DFT results

formula & symmetry & system & functional & remark & result & expt. \\
\hline
monoclinic InHCl$_{2}$ & P2$_{1}$/m & - & HSE & - & computed band gap 3.20 eV & - \\
K2PbI4 & Imma & - & DD-RSH-CAM & - & computed band gap 2.33 eV & - \\
PtSnMoS6 & P3m1 & - & r²SCAN & doubtful: it includes the strain energy of another functional's geometry & E$_{f}$ -0.49 eV per atom & - \\
rhombohedral CrCoF$_{6}$ & R$\bar{3}$ & - & AM05 & doubtful: the run may have ended in a false, metastable or unconverged electronic or spin state & electronic DOS in a window of about ±0.2 eV centered on the Fermi energy 1.081 states/eV per atom; spin polarization near the Fermi level 14.84 %; max. atomic spin moment m$_{s}$ 0.099 μ_B & - \\
rhombohedral AlGa$_{6}$Sb$_{6}$As & R3m & under 2 GPa & rSCAN & - & electronic DOS in a window of about ±0.4 eV centered on the Fermi energy 0.044 states/eV per atom & - \\
rhombohedral In$_{8}$Se$_{3}$ & R$\bar{3}$m & - & TM & - & electronic DOS in a window of about ±0.4 eV centered on the Fermi energy 0.413 states/eV per atom & - \\
monoclinic NbZrSe$_{3}$Te & Pm & +1.5% biaxial strain parallel to (001) & r2SCAN+rVV10 & - & mean atomic volume 25.4 Å³ per atom & - \\
orthorhombic CuLi$_{2}$Au$_{9}$ & Cmmm & - & SevenNet-l3i5 (machine-learned potential) & - & mean atomic volume 16.7 Å³ per atom & - \\
tetragonal In$_{2}$Cu$_{2}$NiAuTi$_{2}$ & P$\bar{4}$m2 & - & HSE12s+SOC & - & computed band gap 0.00 eV & - \\
cubic Ca$_{3}$GeO$_{5}$ & P$\bar{4}$3m & (001) biaxial strain, ε$_{∥}$ = -1.5%, ε$_{⊥}$ = 0 & vdW-DF2 & - & strain-induced change in total energy 4.492 meV per atom; average in-plane stress (σ$_{xx}$ + σ$_{yy}$)/2 (tensile > 0) -3.162 GPa & - \\
tetragonal CuSr$_{2}$LiO$_{4}$ & P4/mmm & - & GGA-PBEsol & - & unit-cell parameter a 5.515 Å; length of lattice vector c 3.409 Å; mass per unit volume 4.961 g/cm3; average nearest-neighbor distance 2.067 Å & - \\
rhombohedral AgPd$_{4}$ & R$\bar{3}$m & +2% [11$\bar{2}$0] uniaxial strain & PET-OMAD-S (machine-learned potential) & - & strain-induced change in total energy 1.831 meV per atom; uniaxial normal stress (compression negative) 1.885 GPa & - \\
orthorhombic LiNiLa$_{2}$Si$_{4}$ & Amm2 & - & PET-OMat-S (machine-learned potential) & without LO-TO splitting & ω$_{max}$(Γ) 527 cm-1 & - \\
rhombohedral WLu$_{6}$O$_{12}$ & R$\bar{3}$ & - & GGA-PBEsol & doubtful & harmonic average of the effective mass of holes over crystal directions 2.045 mₑ & - \\
SbBS & R-3m & - & LDA & doubtful: it includes the strain energy of another functional's geometry & E$_{f}$ 0.37 eV per atom & - \\
orthorhombic PtTi$_{3}$ & Cmcm & - & HSE & doubtful: it relaxed to a cell whose proportions differ from the given one's by over 8% & electronic DOS in a window of about ±0.2 eV centered on the Fermi energy 0.630 states/eV per atom; isotropic shear modulus μ (Hill approximation) 34.81 GPa; Hill Young's modulus E$_{H}$ 96.84 GPa; Poisson's ratio (Voigt–Reuss–Hill average) 0.391; polycrystalline P-wave velocity 4.815 km/s; S-wave velocity of the polycrystalline material 2.038 km/s & - \\
B2 SrTe & - & under 3 GPa & rMGGAC & - & strong-absorption edge at α = 10 × 10⁴ cm⁻¹ 2.412 eV; reflectance at 589 nm 25.21 %; RI at 589 nm 3.015; extinction coefficient κ (λ = 589 nm) 0.073; RI at 193 nm 1.767; extinction coefficient κ (λ = 193 nm) 2.113 & SrTe (Fm-3m) at ambient pressure: refractive index 2.41 (at 589 nm) \\
calcium fluorosilicate & R3̄, #148 & - & PET-MAD-S 1.6 (machine-learned potential) & - & bulk modulus K 14 GPa & - \\
C2N2Te & Cmce & at 4.5 GPa & HSE06+D3 & - & unit-cell parameter a 9.019 Å; lattice parameter b 6.657 Å; length of lattice vector c 11.83 Å; mass per unit volume 3.360 g/cm3; average nearest-neighbor distance 1.337 Å; shortest center-to-vertex distance in the Te coordination polyhedron 2.073 Å & - \\
rhombohedral BiAg$_{3}$Rb$_{2}$KSb & R3m & - & r²SCAN & - & elastic tensor component C$_{13}$ 11.71 GPa; elastic tensor component C$_{33}$ 35.45 GPa; elastic tensor component C$_{44}$ 8.88 GPa; Poisson's ratio (Voigt–Reuss–Hill average) 0.329; polycrystalline P-wave velocity 2.317 km/s; S-wave velocity of the polycrystalline material 1.169 km/s & - \\
rhombohedral MoMnSc$_{2}$O$_{6}$ & R3 & - & optB88-vdW+U & - & max. atomic spin moment m$_{s}$ 4.500 μ_B & - \\
Cs2PbCl4 & C2/m & - & r²SCAN & - & harmonic average of the effective mass of holes over crystal directions 2.248 mₑ; isotropic shear modulus μ (Hill approximation) 9.33 GPa; Hill Young's modulus E$_{H}$ 23.90 GPa; Poisson's ratio (Voigt–Reuss–Hill average) 0.281; polycrystalline P-wave velocity 2.725 km/s & - \\
hexagonal Zn$_{2}$SnF$_{6}$ & P$\bar{6}$2m & - & HSE06@PBE & - & computed band gap 4.06 eV & - \\
tetragonal HgCuNaSiS$_{4}$ & I$\bar{4}$ & - & PET-OMat-S+D3(BJ) (machine-learned potential) & without LO-TO splitting & ω$_{max}$(Γ) 505 cm-1 & - \\
orthorhombic MnCuIn$_{2}$S$_{4}$ & Fmm2 & - & LDA & - & electronic DOS in a window of about ±0.4 eV centered on the Fermi energy 0.354 states/eV per atom; spin polarization near the Fermi level -69.76 %; max. atomic spin moment m$_{s}$ 3.776 μ_B & - \\
cubic MgCu$_{3}$ & Pm$\bar{3}$m & - & LDA & - & Poisson's ratio (Voigt–Reuss–Hill average) 0.334; polycrystalline P-wave velocity 5.092 km/s; S-wave velocity of the polycrystalline material 2.545 km/s; θ$_{D}$ from the mean sound velocity 369.9 K & - \\
tetragonal Ni$_{3}$CoHf$_{4}$Ge$_{4}$ & I$\bar{4}$2m & (001) biaxial strain, ε$_{∥}$ = +2%, ε$_{⊥}$ = 0 & r²SCAN & - & electronic DOS in a window of about ±0.4 eV centered on the Fermi energy 0.619 states/eV per atom; average in-plane stress (σ$_{xx}$ + σ$_{yy}$)/2 (tensile > 0) 6.424 GPa & - \\
C4N5S3 & P-1 & +2% uniaxial strain along [010] & r2SCAN+D3(BJ) & - & distance from sulfur to the furthest atom in its first coordination sphere 1.726 Å & - \\
monoclinic C$_{2}$N$_{2}$Se$_{4}$ & P2$_{1}$/c & - & PET-MAD-S 1.6+D3(BJ) (machine-learned potential) & - & E$_{f}$ 0.39 eV per atom & - \\
tetragonal AgCo$_{3}$Ti$_{8}$ & P4/mmm & - & EAM (force field) & - & isotropic shear modulus μ (Hill approximation) 35.82 GPa; Hill Young's modulus E$_{H}$ 97.36 GPa; elastic tensor component C$_{11}$ 147.2 GPa; elastic tensor component C$_{12}$ 80.00 GPa; elastic tensor component C$_{13}$ 113.6 GPa; elastic tensor component C$_{33}$ 138.1 GPa & - \\
Co5NiTe8 & F-43m & - & GGA-PBEsol & - & mean atomic volume 20.1 Å³ per atom & - \\
tetragonal MnLi$_{2}$Cl$_{4}$ & I$\bar{4}$2m & +1.6% biaxial strain parallel to (001) & WC & - & max. atomic spin moment m$_{s}$ 4.281 μ_B & - \\